## Ga4PdNiY2 (Amm2)
r2SCAN results
C_abs/V of a small sphere in water (400–700 nm): 16 μm²/μm³
C_abs/V of a small sphere in water (700–1350 nm): 5.4 μm²/μm³

## Mn3FeTe6 (R3)
r2SCAN results
remark: metallic, and in good metals electrons carry most of the heat
Pugh's ductility index (B/G): 2.23
longitudinal wave velocity: 3.42 km/s
shear sound velocity: 1.81 km/s
Debye velocity: 2.03 km/s
Debye temperature TD: 204 K
minimum lattice thermal conductivity: 0.45 W/mK

## HoTbCF2 (P3m1)
r2SCAN results
splitting of the top two valence bands: 0.00 eV

## InRhBa3 (C2/m)
r2SCAN results
E_f: -0.34 eV per atom

## Al4Pt4Y3 (Immm)
r2SCAN results
average Bader volume of Y: 14.8 Å^3
average Bader volume of Pt: 33.1 Å^3
average Bader volume of Al: 7.9 Å^3

## Ti2MnIr2AgAl2 (P-4m2)
r2SCAN results
free-carrier plasma frequency: 3.06 eV
Fermi-surface rms average of vF: 4.24 ×10⁵ m/s
interconnect figure of merit ρλ: 23.6 ×10⁻¹⁶ Ω m²
lowest plasma frequency ωp: 3.05 eV
maximum plasma frequency: 3.07 eV
ρ × λ (best axis): 22.2 ×10⁻¹⁶ Ω m²

## ordered InSb0.75P0.25 (Pmm2)
r2SCAN+rVV10 results
L* (CIELAB colour): 70
colour parameter a*: 1
colour coordinate b*: 2
CIELAB chroma: 2

## Ga4YLa (I-4m2)
r2SCAN results
bulk modulus B: 78 GPa